First-principles data

At the r²SCAN with HSE06 band edges level, O on As's site in SrZnAsF (P4/nmm) (in the growth that favours it most) (remark: further charges may be stable) shows a defect formation enthalpy with the Fermi energy at midgap of 1.70 eV.
At the r²SCAN+rVV10 with HSE06 band edges level, a Sb-site vacancy in Sb2S3 (C2/m, #12) (site 4i at 0.13 0 0.49, in the growth that favours it most) shows a defect formation enthalpy with the Fermi energy at midgap of 0.88 eV.